DFT results

## Ba₄Zr₃O₁₀ (space group I4/mmm), K-for-Ba substitution, 4e Wyckoff site, (x, y, z) = (0, 0, 0.3)
r2SCAN with HSE06 band edges results
transition level above valence band (0/-1): 0.72 eV
transition level below conduction band (0/-1): 3.96 eV

## Mg₂SnSiP₄ (space group I-4), Sb-for-Sn substitution
r2SCAN with HSE06 band edges results
zero phonon line (hole capture at charge 0): 1.69 eV
relaxation energy (hole capture at charge 0): 0.26 eV
mean phonon energy (hole capture at charge 0): 36 meV
lower bound on the Huang Rhys factor (hole capture at charge 0): 7.3
classical barrier to nonradiative capture (hole capture at charge 0): 1.94 eV
emission peak if radiative (hole capture at charge 0): 1.43 eV